formula & space group & functional & volume [Å³ per atom] \\
\hline
Cs$_6$BiSbS$_6$ & R3m, No. 160 & PET-OMAD-S (machine-learned potential) & 36.2 \\